## HfZrO4 [P-1], Mg on Hf's site, an ordered alloy
DFT (r2SCAN) results
shortest Mg–O bond length, q = 0: 2.04 angstrom
Mg dopant offset from the lattice site at q = 0: 0.24 angstrom
shortest Mg–O bond length, q = -1: 2.01 angstrom
Mg dopant offset from the lattice site at q = -1: 0.18 angstrom